Calculated properties

[r²SCAN] Sc2Hf2Sn2N (scandium hafnium tin nitride) (#139): average Sc Bader charge = 1.50 e, average Hf Bader charge = 1.27 e, average Sn Bader charge = -1.76 e, average N Bader charge = -2.02 e
[r2SCAN+U] V6(P3O10)(P2O7)2 (P21/m): average V Bader charge = 1.69 e, average P Bader charge = 3.89 e, average O Bader charge = -1.56 e
[r2SCAN+U] Cs4FeO4 (cesium iron oxide) (#14): average Cs Bader charge = 0.81 e, average Fe Bader charge = 1.74 e, average O Bader charge = -1.25 e
[r2SCAN+rVV10] BAsO3 (#14): average B Bader charge = 2.42 e, average As Bader charge = 1.91 e, average O Bader charge = -1.44 e
[r2SCAN+rVV10] CsRb2BAs2 (#15): average Cs Bader charge = 0.73 e, average Rb Bader charge = 0.77 e, average B Bader charge = -0.28 e, average As Bader charge = -0.99 e
[r²SCAN] La2MgPdO6 (lanthanum magnesium palladium oxide) (#14): average La Bader charge = 2.16 e, average Mg Bader charge = 1.76 e, average Pd Bader charge = 1.47 e, average O Bader charge = -1.26 e
[r²SCAN] Ni-Cu-Zn compound Ni2Cu3Zn3 (#47): average Ni Bader charge = -0.19 e, average Cu Bader charge = -0.08 e, average Zn Bader charge = 0.21 e
[r2SCAN+rVV10] inverse perovskite Sr3SbN: average Sr Bader charge = 1.37 e, average Sb Bader charge = -2.08 e, average N Bader charge = -2.03 e
[r2SCAN+rVV10] C17H12N2O3 (#9): average C Bader charge = 0.26 e, average H Bader charge = 0.17 e, average O Bader charge = -1.24 e, average N Bader charge = -1.34 e
[r²SCAN] Ti-Nb-Sn compound Ti5NbSn3 (#193): average Ti Bader charge = 0.84 e, average Nb Bader charge = 0.19 e, average Sn Bader charge = -1.47 e
[r²SCAN] Ta6Cr3Fe3C2 (Imm2): average Ta Bader charge = 1.09 e, average Cr Bader charge = -0.12 e, average Fe Bader charge = -0.66 e, average C Bader charge = -2.11 e
[r²SCAN] CaAu2F8 (Pnnm): average Ca Bader charge = 1.73 e, average Au Bader charge = 1.56 e, average F Bader charge = -0.61 e
[r2SCAN+rVV10] LiSrTmCl6 (lithium strontium thulium chloride) (#163): average Li Bader charge = 0.92 e, average Sr Bader charge = 1.66 e, average Tm Bader charge = 2.14 e, average Cl Bader charge = -0.79 e
[r²SCAN] Sc-Pd-Pt-Zn compound Sc2PdPt2Zn (#72): average Sc Bader charge = 1.69 e, average Pd Bader charge = -0.45 e, average Pt Bader charge = -1.63 e, average Zn Bader charge = 0.33 e
[r²SCAN] Y-Rh-In compound YRh2In (#123): average Y Bader charge = 1.61 e, average Rh Bader charge = -1.08 e, average In Bader charge = 0.54 e
[r²SCAN] Mg-Al compound Mg5Al9 (#166): average Mg Bader charge = 1.50 e, average Al Bader charge = -0.83 e